Computed values

CuCl2, freestanding sheet
functional: DFT-PBE
electron affinity: 6.38 eV

Sb2Se3, freestanding sheet, +2% biaxial strain in its plane
functional: DFT-PBEsol
electron affinity: 4.62 eV

SnHfS4, freestanding sheet, on the lattice of HfSnSe4
functional: DFT-PBEsol
electron affinity: 6.33 eV

SnZrS2Se2, freestanding sheet, +1% biaxial strain in its plane
functional: DFT-PBE
electron affinity: 6.19 eV

GeS, freestanding sheet, on the lattice of GeSe
functional: DFT-PBE
electron affinity: 3.53 eV

ordered WSe1.5Te0.5, freestanding sheet
functional: HSE06@PBE
remark: doubtful
electron affinity: 3.01 eV

CrBr3, freestanding sheet
functional: DFT-PBE
electron affinity: 4.76 eV

GaTe, sheet, -1.2% biaxial strain in its plane
functional: DFT-PBE
electron affinity: 3.80 eV